wurtzite AlN (P63mc), As on N's site, charge 0, atom: Al with 3 N at 1.87 to 1.88 Å and 1 As at 2.23 Å, 2.2 Å from the defect; PBEsol ΔSCF on r²SCAN geometries (remark: such values missed their lab check, which had only other elements); change in aluminum 2p binding energy from its perfect-crystal value -0.46 eV
amorphous InGaZnO4 of low density (5.53 g/cm³), In atom (bonded to 6 O; 3.01 Å from the defect) at an O vacancy holding two H (charge +2; as one H on metal and a hydroxyl; the missing O was bonded to 2 In and 2 Zn; nearest metals In at 1.9 Å, In at 2.1 Å, Zn at 2.4 Å, Zn at 3.1 Å and Ga at 3.6 Å); DFT (r2SCAN) (remark: such values missed their lab check, which had only other elements; a learned potential made the glass); ¹¹⁵In quadrupolar coupling constant C_Q 235 MHz; asymmetry parameter η of the electric field gradient tensor 0.80
C (Fd-3m), Ru_C defect, charge 0, atom: C with 3 C at 1.51 Å and 1 Ru at 1.81 Å, 1.8 Å from the defect; PBEsol ΔSCF on r²SCAN geometries (remark: such values missed their lab check); change in carbon 1s binding energy from its perfect-crystal value -1.17 eV
the second intermediate in the aqueous cleavage of the Si-Si bond of Si(OH)F2-SiH3 (a cluster model of silicon) by HF2⁻, 3 further explicit waters, etchant at 1 mol/L, associative path; at this point: adduct; ωB97M-V/SMD//B3LYP-D4; Si(central)–Si(leaving) Wiberg index 0.83; net atomic charge of the silicon centre from intrinsic atomic orbitals 1.67 e; IAO partial charge of the leaving silicon atom 0.22 e
(0001)-oriented β-Si3N4 with 6.0 NH2 and 6.0 NH surface species per nm², band of the antisymmetric N-H stretch of hydrogen-bonded NH2 bonded to Si (one mode per cell) at the reacting site before the step N-MoF5* + N2H4 → N-MoF4(NHNH2)* + HF (earlier: MoF6 binds at N-H and loses F as HF; one surface proton had also moved), computational cell 1.5 nm² in area; r²SCAN+rVV10 (remark: such values missed their lab check in r2SCAN+rVV10); band position (harmonic approximation) 3575 1/cm; harmonic freq. (deuterated, H → D) 2634 1/cm
H2SO4-aided reaction of Si(NH2)3-NHSiH3 (SiN cluster model) with liquid water to break the Si-N bond, associative mechanism, 3 additional explicit waters, preformed etchant complex at 1 mol/L; ωB97M-V/C-PCM//B3LYP-D4 (remark: this method missed its lab check; the vibrations don't confirm a saddle); Gibbs energy of the sixth transition state relative to the separated reactants (H transfer, 25 °C) -92.3 kJ/mol
loss of one H atom from adsorbed BH3 to the Mo(110) surface, leaving BH2* and H*, at a fluorine precoverage of 10.7 atoms per nm², slab area 1.12 × 10⁻¹⁴ cm² per cell; harmonic transition-state theory on RPBE//rev-vdW-DF2 (remark: the layer has a lower arrangement that the search missed; the layer rearranges into a higher form than its reference, and a lower one may exist; any barrier to entering the layer is left out); log10(s_r) at 300 °C, with s_r the reactive sticking coefficient without blocking by the layer 0.0
HfZrO4 (Pc), W on Hf's site next to a vacancy of Hf, polar orthorhombic phase, Hf and Zr in alternate (001) planes, charge -2, atom: O with 2 Zr at 2.06 to 2.09 Å and 1 Hf at 2.12 Å, 2.3 Å from the defect; HSE06 ΔSCF on r²SCAN geometries (remark: such values missed their lab check); O 1s BE shift referenced to the same crystallographic site in the pristine host -1.15 eV; O 1s XPS chemical shift vs. the mean of all oxygen sites in the defect-free crystal -0.92 eV
zinc-blende ZnSe (F-43m), H on Se's site; DD-RSH-CAM (remark: this method missed its lab check); q_max (stable charge states) 1 e; lowest thermodynamically stable charge state -1 e
amorphous In-Ga-Zn oxide (In:Ga:Zn = 3:2:1), Ga atom (bonded to 5 O; 3.97 Å from the defect) at an O vacancy holding two H (charge 0; as two H on metals; the missing O was bonded to 2 In and 1 Zn; nearest metals In at 2.0 Å, Zn at 2.3 Å, In at 2.4 Å, Ga at 2.8 Å and Ga at 3.4 Å); HSE06 on r²SCAN geometries (remark: such values missed their lab check; a learned potential made the glass); gallium-71 quadrupolar coupling C_Q 12.4 MHz
CrB-type YSi (Cmcm), r2SCAN structure, axes c < a < b; DFT (PBEsol); average Fermi velocity 4.76 ×10⁵ m/s
conversion of aqueous [Ba(H2O)9]²⁺ to [Ba(H2PO4)(H2O)8]⁺ by uptake of H2PO4⁻ and loss of H2O, ligand, in any protonation state: phosphate; PBE0-D3(BJ)/SMD//B3LYP-D4 with no outer waters (remark: the same calculation in ωB97M-V/SMD missed its lab check; the method's mean absolute error on like measurements is 8.8 log units); log10 of the complex formation constant at 25 °C 1.4